Computed values

With WC, we obtain for cubic ZrN (Fm-3m) (constrained to the InN lattice) a theoretical energy band gap of 0.00 eV. Measurements on unstrained ZrN (NaCl type, Fm-3m) find a band gap of 0 eV (a metal, no gap). With r2SCANh, we obtain for Pb2HfTiO6 (P4mm) (-1.5% biaxial strain in the (100) plane) a theoretical energy band gap of 3.45 eV. Calculations on trigonal InAl5Sb6 (P31m) with MACE-MPA-0+D3(BJ) (machine-learned potential) yield a cell volume per atom of 29.8 Å3/atom. Calculations on tetragonal CoSn2 (I4/mcm) (+3% biaxial strain parallel to (001)) with LDA yield a DOS near E_F (about ±0.2 eV) of 0.524 states/eV per atom. With HSE06@PBE, we obtain for triclinic LiAgAu2Br8 (P-1) a theoretical smallest direct gap of 1.767 eV. With PBE+SOC, we obtain for cubic Mg2Sn a DOS near E_F (about ±0.2 eV) of 0.095 states/eV per atom. With LDA, we obtain for Hg8S7Se (P3m1) a crystal density of 7.889 g/cm3, a mean distance to the closest neighbouring atom of 2.527 angstrom, a lattice constant a of 4.139 angstrom, a cell parameter along the c axis of 27.07 angstrom and an avg. NN distance at the Hg site (4 neighbors) of 2.536 angstrom. With HSEsol, we obtain for Sr2ZrPbO6 (Amm2) a theoretical energy band gap of 2.10 eV. With PBEsol, we obtain for cubic perovskite SrHfO3 a relative energy vs. the P4/mbm polymorph of 24.71 meV atom⁻¹. Calculations on Ga2AlAs2Sb (P3m1) with SevenNet-0 (machine-learned potential) yield a bulk elastic modulus of 53 GPa. With PBE, we obtain for tetragonal InGaPAs (P-4m2) (-1.2% biaxial strain parallel to (110)) a lattice strain Δd/d_0 of the (110) planes of 1.139 %. With PBE, we obtain for rhombohedral Cd2SeTe (R3m) a bulk elastic modulus of 39 GPa.